V2NiSi2 (C2/m) by TM (remark: doubtful: it includes the strain energy of another functional's geometry) -> formation energy -0.60 eV per atom
La4InTe3 (I4/mmm), (100) surface, 6.4 Å film by hybrid DFT (HSE06) -> density of states within about 0.2 eV of the Fermi level 0.409 states/eV per atom
CaPt2AuO6 (C2/m), F on the O site (F_O) (3-fold site), 1 in 18 by DFT-PBEsol -> density of states within about 0.4 eV of the Fermi level 0.302 states/eV per atom
SnSe (I4/mmm) by DFT (r2SCAN) -> formation energy -0.39 eV per atom; vs lab value: SnSe (Pnma): formation enthalpy -21.5 kcal/mol, or -0.466 eV/atom (298 K)
In2AlNP2 (Imm2) by DFT-PBEsol (remark: without LO-TO splitting) -> highest zone-center phonon 461 cm⁻¹
CaLaCuGa, (110)-oriented slab, about 10 Å thick by hybrid DFT (HSE06) -> work function 2.99 eV
Cu2InGa3Te8 (F222) by DFT (r2SCAN) -> volume 30.4 Å³ per atom
LaSc3As4Te4 (Pm) by hybrid DFT (HSE06) -> energy of mixing from ScAsTe and LaAsTe in the Pnma structure 25.50 meV/atom
anti-bixbyite Mg3N2 by r2SCAN+rVV10 -> formation energy -0.96 eV per atom; vs lab value: formation enthalpy -461 kJ/mol (cubic)
Tl2WCl4Br2(1 1 0) surface (C2/m), 11.4 Å film by HSEsol (remark: doubtful: it includes the strain energy of another functional's geometry) -> surface energy 0.00 J/m²
Zr4GaCo (I422) by hybrid DFT (HSE06) -> volume 19.1 Å³ per atom
IrNiCuAg4 (Cm) by vdW-DF-C09 (remark: doubtful: it includes the strain energy of another functional's geometry) -> formation energy 0.30 eV per atom